DFT results

Rb2Au3Tl (Pmma, orthorhombic), conduction electrons by HSE06+SOC => Seebeck coefficient at 300 K (doping 1e+18 per cm³) -4 μV/K, Seebeck coefficient at 300 K (doping 1e+19 per cm³) -4 μV/K, Seebeck coefficient at 300 K (doping 1e+20 per cm³) -5 μV/K, Seebeck coefficient at 300 K (doping 1e+21 per cm³) -21 μV/K
alpha-Ta2C (P-3m1), electrons by HSE06+SOC => Seebeck coefficient at 300 K (doping 1e+18 per cm³) -33 μV/K, Seebeck coefficient at 300 K (doping 1e+19 per cm³) -33 μV/K, Seebeck coefficient at 300 K (doping 1e+20 per cm³) -32 μV/K, Seebeck coefficient at 300 K (doping 1e+21 per cm³) -27 μV/K
TaAs (I4_1md, tetragonal), conduction electrons by r²SCAN+SOC (remark: The undoped crystal's own electrons and holes change the coefficient by 10 μV/K or more up to 10²⁰ per cm³ at 300 K, up to 10²⁰ at 600 K and up to 10²¹ at 900 K, and the second set's often at heavier doping and lower temperature too. Those values, of which some even have their sign reversed, hang on the overlap, and on giving electrons and holes the same relaxation time. r2SCAN can close a real gap. HSE06 gives these bands no gap) => Seebeck coefficient at 300 K (doping 1e+18 per cm³) 3 μV/K, Seebeck coefficient at 300 K (doping 1e+19 per cm³) -11 μV/K, Seebeck coefficient at 300 K (doping 1e+20 per cm³) -108 μV/K, Seebeck coefficient at 300 K (doping 1e+21 per cm³) -66 μV/K
LaY2In3Te6 (C2/m, monoclinic), conduction electrons by HSE06+SOC => Seebeck coefficient at 300 K (doping 1e+18 per cm³) -552 μV/K, Seebeck coefficient at 300 K (doping 1e+19 per cm³) -365 μV/K, Seebeck coefficient at 300 K (doping 1e+20 per cm³) -182 μV/K, Seebeck coefficient at 300 K (doping 1e+21 per cm³) -47 μV/K
C10H8AgClN2 (C2/c, monoclinic), positive charge carriers (holes) by HSE06+SOC => Seebeck coefficient at 300 K (doping 1e+18 per cm³) 707 μV/K, Seebeck coefficient at 300 K (doping 1e+19 per cm³) 509 μV/K, Seebeck coefficient at 300 K (doping 1e+20 per cm³) 310 μV/K, Seebeck coefficient at 300 K (doping 1e+21 per cm³) 108 μV/K
C7H7CaNO6 (C2/c), electrons by r²SCAN+SOC (remark: The electrons are so heavy that they may hop rather than move in bands, which the calculation assumes) => Seebeck coefficient at 300 K (doping 1e+18 per cm³) -711 μV/K, Seebeck coefficient at 300 K (doping 1e+19 per cm³) -513 μV/K, Seebeck coefficient at 300 K (doping 1e+20 per cm³) -316 μV/K, Seebeck coefficient at 300 K (doping 1e+21 per cm³) -133 μV/K
K2SrCr2O8 (R-3m), electrons by HSE06+SOC => Seebeck coefficient at 300 K (doping 1e+18 per cm³) -728 μV/K, Seebeck coefficient at 300 K (doping 1e+19 per cm³) -530 μV/K, Seebeck coefficient at 300 K (doping 1e+20 per cm³) -333 μV/K, Seebeck coefficient at 300 K (doping 1e+21 per cm³) -147 μV/K
Ca3SeO6 (R-3, rhombohedral), positive charge carriers (holes) by HSE06+SOC => Seebeck coefficient at 300 K (doping 1e+18 per cm³) 750 μV/K, Seebeck coefficient at 300 K (doping 1e+19 per cm³) 552 μV/K, Seebeck coefficient at 300 K (doping 1e+20 per cm³) 354 μV/K, Seebeck coefficient at 300 K (doping 1e+21 per cm³) 161 μV/K
Sr2CaIn2As4 (C2/m, monoclinic), positive charge carriers (holes) by HSE06+SOC => Seebeck coefficient at 300 K (doping 1e+18 per cm³) 494 μV/K, Seebeck coefficient at 300 K (doping 1e+19 per cm³) 298 μV/K, Seebeck coefficient at 300 K (doping 1e+20 per cm³) 117 μV/K, Seebeck coefficient at 300 K (doping 1e+21 per cm³) 39 μV/K
LuAgSi (P-62m), electrons by r²SCAN+SOC (remark: The undoped crystal's own electrons and holes change the coefficient by 10 μV/K or more up to 10²⁰ per cm³ at 300 K, up to 10²¹ at 600 K and up to 10²¹ at 900 K, and the second set's often at heavier doping and lower temperature too. Those values hang on the overlap, and on giving electrons and holes the same relaxation time. r2SCAN can close a real gap. HSE06 gives these bands no gap) => Seebeck coefficient at 300 K (doping 1e+18 per cm³) -12 μV/K, Seebeck coefficient at 300 K (doping 1e+19 per cm³) -12 μV/K, Seebeck coefficient at 300 K (doping 1e+20 per cm³) -13 μV/K, Seebeck coefficient at 300 K (doping 1e+21 per cm³) -7 μV/K
Li2SeO4·H2O (P2_1, monoclinic), conduction electrons by r²SCAN+SOC => Seebeck coefficient at 300 K (doping 1e+18 per cm³) -448 μV/K, Seebeck coefficient at 300 K (doping 1e+19 per cm³) -255 μV/K, Seebeck coefficient at 300 K (doping 1e+20 per cm³) -94 μV/K, Seebeck coefficient at 300 K (doping 1e+21 per cm³) -20 μV/K
Ba3CaSe4 (Cmmm, orthorhombic), positive charge carriers (holes) by r²SCAN+SOC => Seebeck coefficient at 300 K (doping 1e+18 per cm³) 525 μV/K, Seebeck coefficient at 300 K (doping 1e+19 per cm³) 329 μV/K, Seebeck coefficient at 300 K (doping 1e+20 per cm³) 153 μV/K, Seebeck coefficient at 300 K (doping 1e+21 per cm³) 65 μV/K
Ba3Si6O12N2 (P-3, trigonal), conduction electrons by HSE06+SOC => Seebeck coefficient at 300 K (doping 1e+18 per cm³) -400 μV/K, Seebeck coefficient at 300 K (doping 1e+19 per cm³) -210 μV/K, Seebeck coefficient at 300 K (doping 1e+20 per cm³) -67 μV/K
InAlSe2 (C2/c, monoclinic), conduction electrons by r²SCAN+SOC (remark: The undoped crystal's own electrons and holes change the coefficient by 10 μV/K or more up to 10¹⁸ per cm³ at 600 K and up to 10¹⁹ at 900 K, and the second set's often at heavier doping and lower temperature too. Those values hang on the gap, and on giving electrons and holes the same relaxation time. r2SCAN usually makes a gap too narrow. HSE06 gives these bands a gap of 0.56 eV) => Seebeck coefficient at 300 K (doping 1e+18 per cm³) -336 μV/K, Seebeck coefficient at 300 K (doping 1e+19 per cm³) -155 μV/K, Seebeck coefficient at 300 K (doping 1e+20 per cm³) -47 μV/K
MgIn2Te2Se2 (C2, monoclinic), positive charge carriers (holes) by r²SCAN+SOC => Seebeck coefficient at 300 K (doping 1e+18 per cm³) 445 μV/K, Seebeck coefficient at 300 K (doping 1e+19 per cm³) 257 μV/K, Seebeck coefficient at 300 K (doping 1e+20 per cm³) 116 μV/K, Seebeck coefficient at 300 K (doping 1e+21 per cm³) 63 μV/K
YInS3 (P2_1/m, monoclinic), conduction electrons by r²SCAN+SOC => Seebeck coefficient at 300 K (doping 1e+18 per cm³) -481 μV/K, Seebeck coefficient at 300 K (doping 1e+19 per cm³) -286 μV/K, Seebeck coefficient at 300 K (doping 1e+20 per cm³) -113 μV/K, Seebeck coefficient at 300 K (doping 1e+21 per cm³) -30 μV/K
Sc(H2PO4)3 (R3c, rhombohedral), positive charge carriers (holes) by r²SCAN+SOC (remark: The holes are so heavy that they may hop rather than move in bands, which the calculation assumes) => Seebeck coefficient at 300 K (doping 1e+18 per cm³) 709 μV/K, Seebeck coefficient at 300 K (doping 1e+19 per cm³) 511 μV/K, Seebeck coefficient at 300 K (doping 1e+20 per cm³) 314 μV/K, Seebeck coefficient at 300 K (doping 1e+21 per cm³) 123 μV/K
CdSe (R3m, rhombohedral), positive charge carriers (holes) by r²SCAN+SOC (remark: The undoped crystal's own electrons and holes change the coefficient by 10 μV/K or more up to 10¹⁸ per cm³ at 900 K, and the second set's often at heavier doping and lower temperature too. Those values hang on the gap, and on giving electrons and holes the same relaxation time. r2SCAN usually makes a gap too narrow. HSE06 gives these bands a gap of 1.44 eV) => Seebeck coefficient at 300 K (doping 1e+18 per cm³) 514 μV/K, Seebeck coefficient at 300 K (doping 1e+19 per cm³) 318 μV/K, Seebeck coefficient at 300 K (doping 1e+20 per cm³) 141 μV/K, Seebeck coefficient at 300 K (doping 1e+21 per cm³) 41 μV/K
AlB2-type ZrB2 (P6/mmm, hexagonal), positive charge carriers (holes) by r²SCAN+SOC (remark: The undoped crystal's own electrons and holes change the coefficient by 10 μV/K or more up to 10²¹ per cm³ at 300 K, up to 10²¹ at 600 K and up to 10²¹ at 900 K, and the second set's often at heavier doping and lower temperature too. Those values, of which some even have their sign reversed, hang on the overlap, and on giving electrons and holes the same relaxation time. r2SCAN can close a real gap. HSE06 gives these bands no gap) => Seebeck coefficient at 300 K (doping 1e+18 per cm³) -11 μV/K, Seebeck coefficient at 300 K (doping 1e+19 per cm³) -11 μV/K, Seebeck coefficient at 300 K (doping 1e+20 per cm³) -12 μV/K, Seebeck coefficient at 300 K (doping 1e+21 per cm³) -14 μV/K
Sr6Mg7H26 (C2/m, monoclinic), conduction electrons by HSE06+SOC => Seebeck coefficient at 300 K (doping 1e+18 per cm³) -564 μV/K, Seebeck coefficient at 300 K (doping 1e+19 per cm³) -367 μV/K, Seebeck coefficient at 300 K (doping 1e+20 per cm³) -176 μV/K, Seebeck coefficient at 300 K (doping 1e+21 per cm³) -22 μV/K
Bi2ScAlO6 (P2_1/c, monoclinic), conduction electrons by HSE06+SOC => Seebeck coefficient at 300 K (doping 1e+18 per cm³) -525 μV/K, Seebeck coefficient at 300 K (doping 1e+19 per cm³) -334 μV/K, Seebeck coefficient at 300 K (doping 1e+20 per cm³) -185 μV/K, Seebeck coefficient at 300 K (doping 1e+21 per cm³) -101 μV/K
ScAlN2 (Pmc2_1, orthorhombic), conduction electrons by r²SCAN+SOC => Seebeck coefficient at 300 K (doping 1e+18 per cm³) -632 μV/K, Seebeck coefficient at 300 K (doping 1e+19 per cm³) -434 μV/K, Seebeck coefficient at 300 K (doping 1e+20 per cm³) -244 μV/K, Seebeck coefficient at 300 K (doping 1e+21 per cm³) -92 μV/K
MgGaAlSe4 (I-4, tetragonal), positive charge carriers (holes) by r²SCAN+SOC => Seebeck coefficient at 300 K (doping 1e+18 per cm³) 634 μV/K, Seebeck coefficient at 300 K (doping 1e+19 per cm³) 436 μV/K, Seebeck coefficient at 300 K (doping 1e+20 per cm³) 247 μV/K, Seebeck coefficient at 300 K (doping 1e+21 per cm³) 104 μV/K
Y(SeO3)F (P2_1/c, monoclinic), positive charge carriers (holes) by HSE06+SOC => Seebeck coefficient at 300 K (doping 1e+18 per cm³) 715 μV/K, Seebeck coefficient at 300 K (doping 1e+19 per cm³) 516 μV/K, Seebeck coefficient at 300 K (doping 1e+20 per cm³) 319 μV/K, Seebeck coefficient at 300 K (doping 1e+21 per cm³) 131 μV/K